{"formula": "amorphous 3:1:2 indium-gallium-zinc oxide", "case": "O atom (bonded to 2 In and 2 Zn; 3.04 Å from the defect) at an O vacancy holding one H (charge -1; as H on metal; the missing O was bonded to 1 In, 1 Ga and 2 Zn; nearest metals Ga at 2.0 Å, Zn at 2.1 Å, Zn at 2.1 Å, In at 2.5 Å and Ga at 3.3 Å)", "xc": "LAK on r2SCAN geometries", "remark": "such values missed their lab check; a learned potential made the glass; it may ionize in a larger cell; metals trap two of the electrons, and in HSE06 such forms are almost never as stable as charge +1", "oxygen-17 quadrupolar coupling C_Q [MHz]": -1.58}
{"formula": "unpassivated germanium (100) in the p(2×2) tilted-dimer structure", "case": "N atom (in C6H18N3Ti; bonded to 2 C and Ti; one of 2 alike) of the adsorbed product of the step Ti(NMe2)4 → Ti(NMe2)3* + NMe2*, coverage 0.78 × 10¹⁴ cm⁻²", "xc": "PBEsol ΔSCF on r2SCAN+rVV10 geometries", "remark": "not checked against measurements; the product may have lower forms", "ΔE_B(N 1s) relative to N bound to 2 C and Ti in TDMAT vapor [eV]": 0.27}